crystal & symmetry & method & directionally averaged hole effective mass (harmonic mean) [m0] & VRH shear modulus G [GPa] & Young's modulus E in the Hill approximation [GPa] & C11 [GPa] & C12 [GPa] \\
\hline
Bi2Co2TiZr & P-4m2 & LDA & 1.213 & 61.73 & 162.1 & 228.2 & 122.9 \\